tetragonal BiOI by r²SCAN+D4 => minimum VB1–VB2 splitting over states near the VBM 0.00 eV, m_h* along the lightest direction 0.51 m₀, largest principal effective mass of holes 10.53 m₀, splitting between the top two valence bands at the VBM 0.13 eV, average in-plane hole effective mass 0.51 m₀
AgHCO3 (space group P-1) by r²SCAN+D4 => minimum VB1–VB2 splitting over states near the VBM 0.53 eV, m_h* along the lightest direction 1.06 m₀, largest principal effective mass of holes 38.7 m₀, splitting between the top two valence bands at the VBM 1.30 eV, average in-plane hole effective mass 2.13 m₀
Ge2Te3I4 (space group C2/m) by r²SCAN+D4 => minimum VB1–VB2 splitting over states near the VBM 0.08 eV, m_h* along the lightest direction 0.58 m₀, largest principal effective mass of holes 2.75 m₀, splitting between the top two valence bands at the VBM 0.43 eV
CuHgSCl (space group Pmma) by r²SCAN+D4 => minimum VB1–VB2 splitting over states near the VBM 0.00 eV, m_h* along the lightest direction 0.42 m₀, largest principal effective mass of holes 16.67 m₀, splitting between the top two valence bands at the VBM 0.05 eV, average in-plane m_e* 0.42 m₀
BiSI (space group Pmmn) by r²SCAN+D4 => minimum VB1–VB2 splitting over states near the VBM 0.00 eV, m_h* along the lightest direction 0.22 m₀, largest principal effective mass of holes 3.89 m₀, splitting between the top two valence bands at the VBM 0.35 eV
HfSe2 (space group R-3m) by r²SCAN+D4 => minimum VB1–VB2 splitting over states near the VBM 0.00 eV, m_h* along the lightest direction 0.25 m₀, largest principal effective mass of holes 4.10 m₀, splitting between the top two valence bands at the VBM 0.00 eV, average in-plane m_e* 0.35 m₀
NbSeBr (space group R3m) by r²SCAN+D4 => minimum VB1–VB2 splitting over states near the VBM 1.88 eV, m_h* along the lightest direction 1.14 m₀, largest principal effective mass of holes 1.18 m₀, splitting between the top two valence bands at the VBM 1.97 eV, abs(E_c↑ − E_c↓) 0.00 eV, splitting between the spin-up and spin-down valence band maxima 0.00 eV
HfTiSe2S4 (space group Pm) by r²SCAN+D4 => minimum VB1–VB2 splitting over states near the VBM 0.43 eV, m_h* along the lightest direction 0.48 m₀, splitting between the top two valence bands at the VBM 0.43 eV, average in-plane m_e* 0.18 m₀